crystal; space group; case; theory; remark; result
ScAgF4; P21/c; (010) surface, 5.2 Å film; HSE06; -; calculated VBM–CBM gap 5.25 eV
ZnAl; No. 129; -; LDA; doubtful; density of states within about 0.4 eV of the Fermi energy 0.343 states/eV per atom
Fe9Co2Pt; No. 123; neutral Pt_{Fe} (next to 4 Co and 10 Fe), 24-atom cell, chemical potentials of the pure elements; r2SCAN; -; formation energy E_f -0.11 eV
KBiSTe; No. 160; -; SG4; -; calculated Eg (direct) 1.376 eV